| compound | symmetry | theory | result |
|---|---|---|---|
| spinel ZnCr<sub>2</sub>Se<sub>4</sub> | - | DFT (r2SCAN) | rms displacement along one axis at 0 K (Zn) 0.046 Å; rms displacement along one axis at 0 K (Cr) 0.042 Å; rms displacement along one axis at 0 K (Se) 0.039 Å |
| Mo<sub>9</sub>Se<sub>11</sub> | P6<sub>3</sub>/m | DFT (r2SCAN) | rms displacement along one axis at 0 K (Mo) 0.036 Å; rms displacement along one axis at 0 K (Se) 0.043 Å |
| pyrochlore Gd<sub>2</sub>Ru<sub>2</sub>O<sub>7</sub> | - | DFT (r2SCAN) | rms displacement along one axis at 0 K (Gd) 0.033 Å; rms displacement along one axis at 0 K (Ru) 0.029 Å; rms displacement along one axis at 0 K (O) 0.054 Å |
| Cu<sub>2</sub>AlBSe<sub>4</sub> | I-4 | DFT (r2SCAN) | rms displacement along one axis at 0 K (Cu) 0.051 Å; rms displacement along one axis at 0 K (Al) 0.051 Å; rms displacement along one axis at 0 K (B) 0.060 Å; rms displacement along one axis at 0 K (Se) 0.040 Å |